Calculated properties

With r2SCAN on r2SCAN+rVV10 geometries, we obtain for a surface Mo atom (bonded to 10 Mo, and to Cl and Si of the adsorbate; 0.1 Å above the adsorbate-free surface's top heavy atom) beside the adsorbed product of the step SiH2Cl* → SiH2* + Cl* (earlier: SiH2Cl2 dissociates at its bond to Cl) on clean Mo(110) surface (coverage 0.89 per nm²) (remark: the product may have lower forms) a Mo Bader charge (ground state) of 0.28 e and a Bader atomic charge q(Mo) in the core-hole final state, hole charge counted of -0.17 e.